Calculated properties

MgSc2Fe (P4/mmm) | PBEsol | density of states within about 0.2 eV of the Fermi level 0.468 states/eV per atom | Poisson's ratio (Hill average) 0.280 | longitudinal speed of sound in a polycrystal 5.530 km/s | transverse speed of sound in a polycrystal 3.055 km/s | elastic Debye temperature 381.2 K
CaBe2Ge2-type UCo2P2 | HSE06 | density of states within about 0.2 eV of the Fermi level 0.257 states/eV per atom | spin polarisation near the Fermi level 15.16 % | largest spin moment on one atom 1.837 μB
orthorhombic TiVGe4 (F222, no. 22) | revTPSS | density of states within about 0.2 eV of the Fermi level 0.443 states/eV per atom
rhombohedral TaNb2W4Ti (R-3m, no. 166) | LDA | density of states within about 0.2 eV of the Fermi level 0.885 states/eV per atom
tetragonal Sc2HfAs3 (I4/mmm, no. 139) | HSE03 | density of states within about 0.2 eV of the Fermi level 0.235 states/eV per atom
rock-salt CdTe (Fm-3m), -0.75% biaxial strain in the (110) plane | HSE06 | density of states within about 0.2 eV of the Fermi level 0.319 states/eV per atom | mean Fermi velocity 5.223 10⁵ m/s | energy relative to the unstrained cell 1.043 meV/atom | mean in-plane stress, positive in tension -0.668 GPa
orthorhombic Hf5ZrC2P2 (Amm2, no. 38) | HSE06 | density of states within about 0.2 eV of the Fermi level 0.285 states/eV per atom
RuCu3Al6 (P3m1), +3.6% shear strain between [1-100] and [0001] | r²SCAN | density of states within about 0.2 eV of the Fermi level 0.195 states/eV per atom | energy relative to the unstrained cell 4.715 meV/atom | shear stress 2.797 GPa